DFT results

| Formula | Symmetry | Theory | Remark | Highest optical phonon frequency at Γ [cm^-1] |
|---|---|---|---|---|
| AlRhF6 | R-3 | DFT-r2SCAN | without LO-TO splitting | 658 |